When the reaction S-S + NH3 → S-NH2 + H-S of one molecule with one S-S bond in amorphous GeS2 network (at one 2.05 Å bond picked for a low transition state and for a low product, with the attacked S bonded to 1 S and 1 Ge, and the leaving S to 1 S and 1 Ge at an angle of 104° to the bond) is calculated with r²SCAN on r²SCAN+rVV10 geometries (remark: barely checked against measurements; a learned potential made the glass; other bonds change too; probably about 0.2 eV too low, to judge by coupled cluster on molecules), the transition-state energy relative to the gas-phase molecule and pristine glass is 0.67 eV.

When the reaction Ge-O + HCl → Ge-Cl + H-O of one molecule with one Ge-O bond in amorphous GeO2 network (single 1.75 Å bond picked for low TS energy, attacked Ge 4-fold coordinated by O, leaving O 2-fold coordinated by Ge, bond angle at that O 128°) is calculated with r²SCAN+rVV10 (remark: barely checked against measurements; a learned potential made the glass; other bonds change too; probably about 0.2 eV too low, to judge by coupled cluster on molecules; the highest of 2 saddles; a higher saddle may lie on the way), the transition-state energy relative to the gas-phase molecule and pristine glass is -0.05 eV and the reaction barrier measured from the molecule's most stable state beside the bond is 0.43 eV.